{"formula": "Pb on top of CdZnTe2 (110)", "xc": "r²SCAN with HSE06 band edges", "remark": "this method failed a lab check: a barrier's change between two contacts on one III–V crystal; this method failed a lab check: a barrier's change between two nitrides or other such compounds on Si or Ge", "φ_Bn [eV]": 0.57, "φ_Bp [eV]": 0.91}
{"formula": "Y5Ge3 (0001) [P6_3/mcm]/Ru (0001) [P6_3/mmc] interface", "xc": "r²SCAN+rVV10", "work of separation (WoS) [J m-2]": 3.22, "shortest nearest-neighbor distance across the interface [angstrom]": 2.45, "V_CPD [eV]": -1.75}